First-principles data

crystal, system, theory, remark, reactive adsorption energy from the gas (negative if exothermic) [eV]
"SiF₂-adsorbed α-cristobalite SiO₂ (101) surface, 4.9 single silanol groups/nm²", "coverage 0.61 per nm², reacted: SiOHF2 (with OH from the surface, on Si)", HSE06-D3//r²SCAN+rVV10, the same calculation in r2SCAN+rVV10 missed its lab check; other products may be lower, -1.85
COS on Ru(0001) with one hcp-hollow O per four surface Ru atoms in a (2×2) arrangement, "coverage 0.99 per nm², reacted: split into CO (on Ru) and S (on Ru), 1 S-C bond opened", rev-vdW-DF2, not checked against measurements; other products may be lower, -3.53
MoO₂Cl₂ adsorbed on bare bixbyite-structured In₂O₃(111), "coverage 0.56 per nm², reacted: split into MoO2Cl (on In and O) and Cl (on In), 1 Mo-Cl bond opened", r²SCAN+rVV10, not checked against measurements; other products may be lower, -3.65
SiMe3(NHSiMe3) adsorbed on bare monoclinic ZrO2(-111), "coverage 0.75 per nm², reacted: split into SiC3H9 (on O) and SiC3H10N (on Zr), 1 Si-N bond opened", r²SCAN+rVV10, not checked against measurements; other products may be lower, -2.11